DFT results

Q: What does rev-vdW-DF2 give for CCCHCHO_ads on iridium (100)?
A: The shortest bond from adsorbate C to surface Ir is 2.01 Å, the shortest bond from adsorbate O to surface Ir is 2.00 Å, the longest C-C bond length within the adsorbate is 1.51 Å, the C-H bond length within the adsorbate is 1.10 Å and the C-O bond length within the adsorbate is 1.36 Å.